Crystal, System, Theory, Remark, Result
InP (F-43m) with Se on 1.56% of the P sites (3.1×10²⁰ cm⁻³), "periodic array of neutral dopants, at the undoped r2SCAN+rVV10 lattice, no spin-orbit coupling", DFT-r2SCAN, not checked against measurements; the sampled k-points may miss some valleys, Fermi energy E_F above the conduction-band minimum (CBM) 0.830 eV
"atomic S adsorbed on hydroxylated α-Al2O3(0001), with 15.3 bridging OH per nm²", coverage of 0.73 nm⁻², ωB97M-V//r2SCAN+rVV10, not checked against measurements, "energy of adsorption, negative when adsorption is favorable -1.57 eV"